Computed values

AM05 gives Rb<sub>2</sub>SnClI<sub>5</sub> (space group I4mm, #107) (remark: doubtful) a m<sub>h</sub>* (harmonic average over directions) of 0.943 m_e.